First-principles data

1. FeGe₂O₄ [P4₁22]: r2SCAN+U mean atomic volume 11.9 Å³ per atom
2. Lu₅Ga₃ [P6₃/mcm]: r²SCAN mean atomic volume 23.8 Å³ per atom
3. LaZn3Al [Cmme]: r²SCAN mean atomic volume 19.6 Å³ per atom
4. LaIr₃Cu₂ [P6/mmm]: r²SCAN mean atomic volume 16.7 Å³ per atom